First-principles data

Task: estimate the RPBE//rev-vdW-DF2 result for the reaction Ni(CH2CHCH2)(Cp)* → Ni(CH2CHCH)(Cp)* + H* on Ni-terminated δ-Ni2Si(100) (axes b < a < c) precovered with 7.6 H per nm² (1.05 nm² cell) (remark: the barrier may be too high, as the path starts above the reactants' lowest state; the layer rearranges into a higher form than its reference, and a lower one may exist; it binds differently on the clean surface).
Answer: ΔEa,app (covered − clean), with gas-phase reference states 2.13 eV

Task: estimate the RPBE//rev-vdW-DF2 result for the reaction HCOOH* → COOH* + H* on Mo(321) precovered with 3.0 (CH3)3CN per nm² (1.67 nm² cell) (remark: the layer has a lower arrangement that the search missed; counts from the reactant's rearranged layer; the search may have missed a lower arrangement of the layer; the clean surface's cell may differ in width).
Answer: ΔEa,app (covered − clean), with gas-phase reference states 0.84 eV